Compound  Case  Functional  Remark  Result
amorphous In-Ga-O with In:Ga = 1:1  O atom (bonded to 3 In; 2.72 Å from the defect) at interstitial H (charge +1; as a hydroxyl; nearest metals Ga at 2.4 Å, In at 2.7 Å, Ga at 3.0 Å, Ga at 3.0 Å and In at 3.1 Å)  r²SCAN  not checked against measurements; a learned potential made the glass; without the cell's charged background, about 0.2 eV higher per unit of positive charge; with the core hole its sign may differ  O 1s binding energy shift without final-state effects, relative to the O average in the defect-free film -0.51 eV; initial-state O 1s core-level binding energy shift relative to the same atom in the defect-free structure -0.14 eV
amorphous InGaZnO4 of low density (5.53 g/cm³)  O atom (bonded to 2 In and 1 Zn; 2.76 Å from the defect) at an O vacancy holding one H (charge -1; as H on metal; the missing O was bonded to 2 In and 1 Zn; nearest metals In at 2.0 Å, In at 2.1 Å, Zn at 2.7 Å, Zn at 3.5 Å and In at 3.6 Å)  r²SCAN  not checked against measurements; a learned potential made the glass; it may ionize in a larger cell; metals trap two of the electrons, and in HSE06 such forms are almost never as stable as charge +1; without the cell's charged background, about 0.2 eV higher per unit of positive charge; with the core hole its sign may differ  O 1s binding energy shift without final-state effects, relative to the O average in the defect-free film -0.22 eV; initial-state O 1s core-level binding energy shift relative to the same atom in the defect-free structure 0.20 eV
amorphous In-Ga-Zn oxide (In:Ga:Zn = 4:1:1)  O atom (bonded to 1 In, 1 Ga and 1 Zn; to 3 In and 1 Ga without the defect; 2.33 Å from the defect) at an O vacancy holding one H (charge -1; as H on metal; the missing O was bonded to 3 In and 1 Ga; nearest metals In at 1.6 Å, In at 1.7 Å, In at 2.5 Å, In at 3.3 Å and In at 3.4 Å)  r²SCAN  not checked against measurements; a learned potential made the glass; it may ionize in a larger cell; metals trap two of the electrons, and in HSE06 such forms are almost never as stable as charge +1; without the cell's charged background, about 0.2 eV higher per unit of positive charge; with the core hole its sign may differ  O 1s binding energy shift without final-state effects, relative to the O average in the defect-free film -0.89 eV; initial-state O 1s core-level binding energy shift relative to the same atom in the defect-free structure -0.86 eV
amorphous In-Ga-Zn-O (In:Ga:Zn = 4:2:3)  O atom (bonded to 2 In and 1 Ga; 3.27 Å from the defect) at an O vacancy holding two H (charge 0; as two H on metals; the missing O was bonded to 4 In; nearest metals In at 2.1 Å, In at 2.2 Å, In at 2.6 Å, In at 2.6 Å and In at 3.3 Å)  r²SCAN  not checked against measurements; a learned potential made the glass; with the core hole its sign may differ  O 1s binding energy shift without final-state effects, relative to the O average in the defect-free film -0.20 eV; initial-state O 1s core-level binding energy shift relative to the same atom in the defect-free structure 0.16 eV
amorphous In-Zn-O with In:Zn = 1:1  O atom (bonded to 1 In and 2 Zn; 3.22 Å from the defect) at an O vacancy (charge 0; the missing O was bonded to 2 In and 1 Zn; nearest metals In at 1.7 Å, Zn at 2.0 Å, In at 2.2 Å, In at 3.1 Å and Zn at 3.8 Å)  r²SCAN  not checked against measurements; a learned potential made the glass; with the core hole its sign may differ  O 1s binding energy shift without final-state effects, relative to the O average in the defect-free film -0.30 eV; initial-state O 1s core-level binding energy shift relative to the same atom in the defect-free structure 0.04 eV
amorphous Ga2O3  O atom (bonded to 3 Ga; 2.70 Å from the defect) at an O vacancy holding two H (charge 0; as two H on metals; the missing O was bonded to 4 Ga; nearest metals Ga at 1.8 Å, Ga at 2.1 Å, Ga at 2.2 Å, Ga at 2.3 Å and Ga at 3.2 Å)  r²SCAN  not checked against measurements; a learned potential made the glass; with the core hole its sign may differ  O 1s binding energy shift without final-state effects, relative to the O average in the defect-free film 0.22 eV; initial-state O 1s core-level binding energy shift relative to the same atom in the defect-free structure -0.20 eV
amorphous In-Ga-Zn-O (In:Ga:Zn = 5:1:3)  O atom (of a hydroxyl; neighbours Ga at 1.95 Å (which has 4 O), Zn at 1.96 Å (4 O), In at 2.43 Å (5 O); H at 1.082 Å; 1.08 Å from the defect) at interstitial H (charge -1; as a hydroxyl; nearest metals Zn at 2.4 Å, Ga at 2.5 Å, In at 2.6 Å, In at 2.7 Å and In at 2.8 Å)  r²SCAN  not checked against measurements; a learned potential made the glass; metals trap two of the electrons, and in HSE06 such forms are almost never as stable as charge +1; without the cell's charged background, about 0.2 eV higher per unit of positive charge; with the core hole its sign may differ  O 1s binding energy shift without final-state effects, relative to the O average in the defect-free film 0.80 eV; initial-state O 1s core-level binding energy shift relative to the same atom in the defect-free structure 1.44 eV
amorphous Ga-Zn-O with Ga:Zn = 5:1  O atom (bonded to 2 Ga and 1 Zn; 3.43 Å from the defect) at interstitial H (charge -1; as a hydroxyl; nearest metals Ga at 2.6 Å, Zn at 2.7 Å, Ga at 3.1 Å, Ga at 3.2 Å and Ga at 3.3 Å)  r²SCAN  not checked against measurements; a learned potential made the glass; metals trap two of the electrons, and in HSE06 such forms are almost never as stable as charge +1; includes a lasting rearrangement of the glass; without the cell's charged background, about 0.2 eV higher per unit of positive charge; with the core hole its sign may differ  O 1s binding energy shift without final-state effects, relative to the O average in the defect-free film -0.76 eV; initial-state O 1s core-level binding energy shift relative to the same atom in the defect-free structure -0.86 eV
amorphous Ga-Zn oxide (Ga:Zn = 1:5)  O atom (bonded to 1 Ga and 2 Zn; 3.64 Å from the defect) at an O vacancy holding one H (charge -1; as H on metal; the missing O was bonded to 2 Ga and 1 Zn; nearest metals Ga at 1.7 Å, Zn at 1.8 Å, Ga at 2.5 Å, Zn at 3.1 Å and Zn at 3.3 Å)  r²SCAN  not checked against measurements; a learned potential made the glass; metals trap two of the electrons, and in HSE06 such forms are almost never as stable as charge +1; without the cell's charged background, about 0.2 eV higher per unit of positive charge; with the core hole its sign may differ  O 1s binding energy shift without final-state effects, relative to the O average in the defect-free film -0.29 eV; initial-state O 1s core-level binding energy shift relative to the same atom in the defect-free structure -0.08 eV
amorphous In-Ga-Zn-O (In:Ga:Zn = 1:1:4)  O atom (bonded to 2 In, 1 Ga and 1 Zn; 3.99 Å from the defect) at an O vacancy (charge 0; the missing O was bonded to 1 Ga and 2 Zn; nearest metals Zn at 1.5 Å, Ga at 1.6 Å, Zn at 1.8 Å, Zn at 3.4 Å and In at 3.6 Å)  r²SCAN  not checked against measurements; a learned potential made the glass; with the core hole its sign may differ  O 1s binding energy shift without final-state effects, relative to the O average in the defect-free film 0.49 eV; initial-state O 1s core-level binding energy shift relative to the same atom in the defect-free structure -0.06 eV
amorphous In-Ga-O with In:Ga = 2:1  O atom (bonded to 4 In; 3.52 Å from the defect) at an O vacancy (charge +2; the missing O was bonded to 3 In and 1 Ga; nearest metals Ga at 2.1 Å, In at 2.2 Å, In at 2.6 Å, In at 2.6 Å and Ga at 3.3 Å)  r²SCAN  not checked against measurements; a learned potential made the glass; without the cell's charged background, about 0.2 eV higher per unit of positive charge; with the core hole its sign may differ  O 1s binding energy shift without final-state effects, relative to the O average in the defect-free film -0.63 eV; initial-state O 1s core-level binding energy shift relative to the same atom in the defect-free structure -0.04 eV
amorphous In-Ga-Zn-O (In:Ga:Zn = 3:1:1)  O atom (bonded to 1 In, 1 Ga and 1 Zn; 2.63 Å from the defect) at an O vacancy (charge 0; the missing O was bonded to 1 In and 2 Ga; nearest metals Ga at 1.6 Å, In at 1.7 Å, Ga at 2.4 Å, Zn at 2.6 Å and In at 3.4 Å)  r²SCAN  not checked against measurements; a learned potential made the glass; with the core hole its sign may differ  O 1s binding energy shift without final-state effects, relative to the O average in the defect-free film -0.10 eV; initial-state O 1s core-level binding energy shift relative to the same atom in the defect-free structure 0.20 eV
amorphous In-Ga-Zn-O (In:Ga:Zn = 2:2:1)  O atom (bonded to 2 In, 1 Ga and 1 Zn; 3.24 Å from the defect) at interstitial H (charge +1; as a hydroxyl; nearest metals Ga at 2.3 Å, Zn at 2.5 Å, Zn at 2.9 Å, In at 3.0 Å and In at 3.1 Å)  r²SCAN  not checked against measurements; a learned potential made the glass; without the cell's charged background, about 0.2 eV higher per unit of positive charge; with the core hole its sign may differ  O 1s binding energy shift without final-state effects, relative to the O average in the defect-free film 0.40 eV; initial-state O 1s core-level binding energy shift relative to the same atom in the defect-free structure 0.05 eV
amorphous In-Ga-Zn-O (In:Ga:Zn = 2:1:3)  O atom (bonded to 1 In, 2 Ga and 1 Zn; to 2 In, 1 Ga and 1 Zn without the defect; 3.31 Å from the defect) at interstitial H (charge -1; as a hydroxyl; nearest metals Zn at 2.4 Å, Ga at 2.5 Å, In at 2.7 Å, In at 2.7 Å and In at 2.7 Å)  r²SCAN  not checked against measurements; a learned potential made the glass; metals trap two of the electrons, and in HSE06 such forms are almost never as stable as charge +1; includes a lasting rearrangement of the glass; without the cell's charged background, about 0.2 eV higher per unit of positive charge; with the core hole its sign may differ  O 1s binding energy shift without final-state effects, relative to the O average in the defect-free film -0.01 eV; initial-state O 1s core-level binding energy shift relative to the same atom in the defect-free structure 0.16 eV
amorphous In-Ga-Zn oxide (In:Ga:Zn = 10:1:1)  O atom (bonded to 3 In; 3.19 Å from the defect) at an O vacancy holding one H (charge -1; as H on metal; the missing O was bonded to 3 In and 1 Zn; nearest metals In at 1.7 Å, In at 2.0 Å, In at 2.3 Å, In at 3.5 Å and In at 3.9 Å)  r²SCAN  not checked against measurements; a learned potential made the glass; it may ionize in a larger cell; metals trap two of the electrons, and in HSE06 such forms are almost never as stable as charge +1; without the cell's charged background, about 0.2 eV higher per unit of positive charge; with the core hole its sign may differ  O 1s binding energy shift without final-state effects, relative to the O average in the defect-free film -0.16 eV; initial-state O 1s core-level binding energy shift relative to the same atom in the defect-free structure -0.08 eV
amorphous In-Ga-Zn oxide (In:Ga:Zn = 3:1:2)  O atom (bonded to 3 In and 1 Zn; 3.50 Å from the defect) at interstitial H (charge -1; as H on metal; nearest metals In at 1.8 Å, Zn at 1.8 Å, In at 2.8 Å, Zn at 2.8 Å and Zn at 3.0 Å)  r²SCAN  not checked against measurements; a learned potential made the glass; usually not the lowest form at this charge; includes a lasting rearrangement of the glass; without the cell's charged background, about 0.2 eV higher per unit of positive charge; with the core hole its sign may differ  O 1s binding energy shift without final-state effects, relative to the O average in the defect-free film 0.47 eV; initial-state O 1s core-level binding energy shift relative to the same atom in the defect-free structure -0.01 eV
amorphous In-Ga-Zn-O (In:Ga:Zn = 2:3:1)  O atom (bonded to 1 In and 2 Ga; 2.20 Å from the defect) at an O vacancy holding one H (charge +1; as H on metal; the missing O was bonded to 1 In, 2 Ga and 1 Zn; nearest metals Ga at 2.0 Å, Ga at 2.2 Å, Zn at 2.2 Å, In at 2.6 Å and Ga at 2.9 Å)  r²SCAN  not checked against measurements; a learned potential made the glass; includes a lasting rearrangement of the glass; without the cell's charged background, about 0.2 eV higher per unit of positive charge; with the core hole its sign may differ  O 1s binding energy shift without final-state effects, relative to the O average in the defect-free film 0.30 eV; initial-state O 1s core-level binding energy shift relative to the same atom in the defect-free structure 0.76 eV
amorphous In-Ga-Zn oxide (In:Ga:Zn = 2:1:1)  O atom (bonded to 2 In and 1 Zn; 3.26 Å from the defect) at an O vacancy holding two H (charge 0; as two H on metals; the missing O was bonded to 4 In; nearest metals In at 1.9 Å, In at 2.4 Å, In at 2.6 Å, In at 3.5 Å and In at 3.6 Å)  r²SCAN  not checked against measurements; a learned potential made the glass; includes a lasting rearrangement of the glass; with the core hole its sign may differ  O 1s binding energy shift without final-state effects, relative to the O average in the defect-free film -0.02 eV; initial-state O 1s core-level binding energy shift relative to the same atom in the defect-free structure -0.05 eV
amorphous In-Ga-Zn oxide (In:Ga:Zn = 1:2:1)  O atom (bonded to 1 In and 2 Ga; 2.61 Å from the defect) at an O vacancy holding one H (charge -1; as H on metal; the missing O was bonded to 1 In, 2 Ga and 1 Zn; nearest metals Ga at 1.8 Å, In at 2.0 Å, In at 2.2 Å, Zn at 2.5 Å and In at 3.2 Å)  r²SCAN  not checked against measurements; a learned potential made the glass; the structure isn't a minimum in HSE06; metals trap two of the electrons, and in HSE06 such forms are almost never as stable as charge +1; without the cell's charged background, about 0.2 eV higher per unit of positive charge; with the core hole its sign may differ  O 1s binding energy shift without final-state effects, relative to the O average in the defect-free film -0.20 eV; initial-state O 1s core-level binding energy shift relative to the same atom in the defect-free structure -0.01 eV
amorphous In-Ga-Zn-O (In:Ga:Zn = 1:1:2)  interstitial H (charge +1)  r²SCAN  not checked against measurements; a learned potential made the glass; without the cell's charged background, about 0.2 eV higher per unit of positive charge; with the core hole its sign may differ; some sites include a lasting rearrangement of the glass  average over 23 defect sites of the mean initial-state O 1s core-level binding-energy shift of non-hydroxyl O atoms within 4 Å of the defect, relative to the same atoms without the defect 0.10 eV; initial-state O 1s core-level shift (CLS) in binding energy, averaged over non-OH O within a 4 Å radius of the defect versus the same atoms in the pristine host, lowest among 23 defect sites -0.09 eV; ΔBE(O 1s) (initial state, with defect minus without for the same atoms, mean over non-OH O at r ≤ 4 Å from the defect, max over 23 sites) 0.24 eV
amorphous In-Ga-O with In:Ga = 3:1  O atom (bonded to 4 In; 3.33 Å from the defect) at interstitial H (charge +1; as a hydroxyl; nearest metals In at 2.4 Å, Ga at 2.7 Å, In at 2.7 Å, In at 2.8 Å and In at 2.9 Å)  r²SCAN  not checked against measurements; a learned potential made the glass; without the cell's charged background, about 0.2 eV higher per unit of positive charge; with the core hole its sign may differ  O 1s binding energy shift without final-state effects, relative to the O average in the defect-free film 0.00 eV; initial-state O 1s core-level binding energy shift relative to the same atom in the defect-free structure 0.13 eV
amorphous In-Ga-Zn-O (In:Ga:Zn = 1:3:2)  O atom (bonded to 2 Ga and 2 Zn; 3.20 Å from the defect) at an O vacancy holding one H (charge +1; as H on metal; the missing O was bonded to 3 Ga and 1 Zn; nearest metals Ga at 1.8 Å, Ga at 2.2 Å, Ga at 2.3 Å, Zn at 2.3 Å and Ga at 2.9 Å)  r²SCAN  not checked against measurements; a learned potential made the glass; without the cell's charged background, about 0.2 eV higher per unit of positive charge; with the core hole its sign may differ  O 1s binding energy shift without final-state effects, relative to the O average in the defect-free film 0.14 eV; initial-state O 1s core-level binding energy shift relative to the same atom in the defect-free structure 0.13 eV
amorphous In-Ga-O with In:Ga = 1:5  O atom (bonded to 1 In and 3 Ga; 2.67 Å from the defect) at an O vacancy holding one H (charge -1; as H on metal; the missing O was bonded to 1 In and 2 Ga; nearest metals Ga at 1.9 Å, In at 2.0 Å, Ga at 2.4 Å, Ga at 3.4 Å and Ga at 3.6 Å)  r²SCAN  not checked against measurements; a learned potential made the glass; metals trap two of the electrons, and in HSE06 such forms are almost never as stable as charge +1; without the cell's charged background, about 0.2 eV higher per unit of positive charge; with the core hole its sign may differ  O 1s binding energy shift without final-state effects, relative to the O average in the defect-free film -0.12 eV; initial-state O 1s core-level binding energy shift relative to the same atom in the defect-free structure -0.13 eV
amorphous Ga-Zn oxide (Ga:Zn = 1:1)  O atom (bonded to 1 Ga and 2 Zn; 3.65 Å from the defect) at interstitial H (charge -1; as H on metal; nearest metals Ga at 1.6 Å, Zn at 2.4 Å, Ga at 3.0 Å, Ga at 3.2 Å and Zn at 3.3 Å)  r²SCAN  not checked against measurements; a learned potential made the glass; usually not the lowest form at this charge; without the cell's charged background, about 0.2 eV higher per unit of positive charge; with the core hole its sign may differ  O 1s binding energy shift without final-state effects, relative to the O average in the defect-free film -0.51 eV; initial-state O 1s core-level binding energy shift relative to the same atom in the defect-free structure 0.00 eV